First-principles data

| formula | space group | case | functional | lowest static optical phonon frequency at Γ (SCPH, ML potential, 300 K) [cm-1] |
|---|---|---|---|---|
| SrTlIO6 | P-6c2 | temperature: 300 | PET-OMAD, anharmonic (SCPH), static frequency at 300 K (on a structure that the potential relaxed and DFT didn't) | 39 |